DFT results

InGaZnO4 in the amorphous state, O atom (bonded to 3 Ga; 2.70 Å from the defect) at interstitial H (charge -1; as a hydroxyl; nearest metals Zn at 2.2 Å, Ga at 2.2 Å, Ga at 2.6 Å, Zn at 2.8 Å and In at 3.1 Å)
functional: r2SCAN
remark: such values missed their lab check; a learned potential made the glass; metals trap two of the electrons, and in HSE06 such forms are almost never as stable as charge +1; includes a lasting rearrangement of the glass
oxygen-17 quadrupolar coupling C_Q: 5.47 MHz
quadrupolar asymmetry parameter ηQ: 0.35